First-principles data

At the r²SCAN+U+rVV10 level, Co(H2PO2)Cl·H2O in Pbca shows an electric field gradient Vzz at Cl of 6.84 ×10²¹ V/m², a chlorine electric field gradient (EFG) asymmetry parameter of 0.65, a magnitude of e²qQ/h at the Cl site of 13.5 MHz and a highest pure quadrupole resonance frequency of chlorine of 7.22 MHz. At the r²SCAN level, Sr2Ir2Ge2B in C2/m shows an electric field gradient Vzz at Sr of 2.69 ×10²¹ V/m², a strontium electric field gradient (EFG) asymmetry parameter of 0.21, a magnitude of e²qQ/h at the Sr site of 19.8 MHz, a highest pure quadrupole resonance frequency of strontium of 3.29 MHz, an electric field gradient Vzz at Ge of 10.7 ×10²¹ V/m² and a germanium electric field gradient (EFG) asymmetry parameter of 0.40. According to r²SCAN, BaZn2(BO3)2 in P-1 has an electric field gradient Vzz at Ba of -14.7 ×10²¹ V/m², a barium electric field gradient (EFG) asymmetry parameter of 0.82, a magnitude of e²qQ/h at the Ba site of 83.9 MHz, a highest pure quadrupole resonance frequency of barium of 46.4 MHz, an electric field gradient Vzz at Zn of 5.51 ×10²¹ V/m² and a zinc electric field gradient (EFG) asymmetry parameter of 0.95. According to r²SCAN+rVV10, Sr3Sn2As4 in C2/c has an electric field gradient Vzz at Sn of -11.4 ×10²¹ V/m² and a tin electric field gradient (EFG) asymmetry parameter of 0.47.